DFT results

According to r2SCAN, a (100)-oriented LaSnSe surface (No. 129) (12.5 Å film) has a mean NN distance of 2.926 Å, a slab thickness between the outermost nuclei of 10.85 Å and a shortest interatomic distance of 2.823 Å.

At the r2SCAN level, a (100)-oriented TaWO4 surface (No. 31) (6.9 Å film) shows a mean NN distance of 1.927 Å, a slab thickness between the outermost nuclei of 5.648 Å and a shortest interatomic distance of 1.845 Å.